compound, space group, theory, formation energy [eV/atom], lab value
Cd2GeTe4, "I-4, No. 82", r²SCANh, -0.37, -
ScNbSi2, P21/m, DFT (r2SCAN), -0.75, -
Cm3TaO7, "Ama2, No. 40", DFT (r2SCAN), -3.48, -
cesium aluminum antimonide (Cs3Al3Sb4), "P21/c, No. 14", DFT (r2SCAN), -0.48, -
Ti4SiBi2, I4/mcm, DFT (r2SCAN), -0.51, -
ZnMoO2F4, "Pmn21, No. 31", r²SCAN+rVV10, -2.38, -
AlN (aluminum nitride), "P42/mnm, No. 136", DFT (r2SCAN), -1.60, "AlN (hexagonal, P63mc): formation enthalpy -318 kJ/mol (298 K)"
strontium bismuth fluoride (Sr4Bi3F17), "R-3, No. 148", r²SCAN+rVV10, -3.50, -
lead tantalum sulfide (PbTa2S4), "R32, No. 155", r²SCAN+rVV10, -1.08, -
CuP2O6 (copper(II) metaphosphate), "P2/c, No. 13", r²SCAN+U+rVV10, -2.02, -
Cs2BeAlTiO4(AsO4), "Pc, No. 7", hybrid DFT (HSE06), -2.43, -
ordered Cu2Te2.5Se0.5, "Pmmn, No. 59", DFT (r2SCAN), -0.01, -